formula; space group; case; method; lowest optical phonon frequency at Γ (imaginary shown as negative) [cm-1]
Li4OBr2; I4/mmm; [110] axis strained by +2.25%, remaining dimensions unchanged; r²SCAN; 80.55